Computed values

We ran rev-vdW-DF2 on the reaction CCCHCHCO* → CCHCHCC* + O* on Rh(100) and found that its C-O bond length in the transition state (breaking bond) is 2.09 angstrom, its modulus of the imaginary harmonic frequency of the transition structure on a rigid slab is 344 1/cm, its net QTAIM charge on the adsorbate in the transition state is -1.28 e and its ΔE_ZPE‡ for the forward reaction is -0.05 eV.